DFT results

According to SCAN, the (0 0 1) B-Ta2O5 surface (5.4 Å film) (remark: doubtful: it includes the strain energy of another functional's geometry) has a surface formation energy of 1.71 J/m².